| formula | symmetry | system | functional | remark | surface energy γ [J/m^2] | experimental value |
|---|---|---|---|---|---|---|
| PbO₂ | C2/m | (110) face, film 8.8 angstroms in thickness | HISS | doubtful: it includes the strain energy of another functional's geometry | 1.2 | - |
| YCo₄Sn₆ | I4̄2m | (001) face, film 9.3 angstroms in thickness | LDA | doubtful: it includes the strain energy of another functional's geometry | 1.3 | - |
| Pt₇AlGe₂ | I4/mmm | (100) face, film 4.0 angstroms in thickness | HSE06 | doubtful: it includes the strain energy of another functional's geometry | 1.7 | - |
| Zr₃RuFe₂ | P4/mmm | (101) face, film 9.0 angstroms in thickness | r2SCAN | doubtful | 2.2 | - |
| CuIn2PSe2 | I-4m2 | (100) surface, 8.2 Å film | PBEsol | - | 0.5 | - |
| L10 CoNi | P4/mmm | (110) surface, 5.1 Å film | PBEsol | - | 2.9 | - |
| PtCu₃Zn | C2/m | (100) face, film 8.2 angstroms in thickness | HSEsol | doubtful: it includes the strain energy of another functional's geometry | 1.5 | - |
| TiSnS₄ | P2₁/c | (001) face, film 9.1 angstroms in thickness | r2SCAN | - | -0.1 | - |
| LaAu2Ag2 | I4/mmm | (101) surface, 11.5 Å film | r2SCAN | - | 1.1 | - |
| Ti₂Mo₃ | R3̄m | (112̄0) face, film 6.6 angstroms in thickness | LDA | doubtful: it includes the strain energy of another functional's geometry | 2.9 | - |
| Pb₂CdS₃ | Immm | (001) face, film 6.1 angstroms in thickness | HSE06 | doubtful: it includes the strain energy of another functional's geometry | 0.5 | - |
| Ba₂MgP₂ | Cmc2₁ | (100) face, film 4.4 angstroms in thickness | PBEsol | - | 0.6 | - |
| HfCuGe₂ | P4/nmm | (100) face, film 5.6 angstroms in thickness | HSE06 | doubtful: it includes the strain energy of another functional's geometry | 1.9 | - |
| YAlSi₂ | P3̄m1 | (101̄1) face, film 13.5 angstroms in thickness | r2SCAN+SOC | doubtful: it includes the strain energy of another functional's geometry | 1.4 | - |
| Ti4NO | I41md | (110) surface, 12.3 Å film | r2SCAN | doubtful: the cells may differ in a second way, such as a distortion that only some of them made, so their differences needn't come from the stated change | 2.8 | - |
| Al2PSb | R3m | (11-20) surface, 8.2 Å film | HSE06 | - | 0.6 | - |
| In₃PAs₂ | P3̄m1 | (101̄0) face, film 3.4 angstroms in thickness | MS-B86bl | doubtful: it includes the strain energy of another functional's geometry | 0.4 | - |
| fcc Ni | - | (110) face, film 6.1 angstroms in thickness | PBEsol | - | 2.7 | Ni (Fm-3m): mean surface energy 1.9 J/m² (at high temperature, weighted wire creep) |
| cementite-type Cr₃C | - | (001) face, film 8.9 angstroms in thickness | HSE06 | doubtful: it includes the strain energy of another functional's geometry | 3.0 | - |
| Cs₄BeP₂ | R3̄m | (101̄0) face, film 8.6 angstroms in thickness | PET-MAD-S 1.6 (machine-learned potential) | - | 0.3 | - |
| Sc3Pt2Al | Immm | (100) surface, 5.3 Å film | vdW-DF3-opt1 | doubtful: it includes the strain energy of another functional's geometry | 1.6 | - |
| V₆Mo | C2/m | (100) face, film 8.9 angstroms in thickness | r2SCAN | - | 3.0 | - |
| Mn2Fe3Co2 | C2/m | (110) surface, 3.8 Å film | r2SCAN | - | 2.3 | - |
| BaS₃ | Aea2 | (100) face, film 10.3 angstroms in thickness | HISS | doubtful: it includes the strain energy of another functional's geometry | 0.3 | - |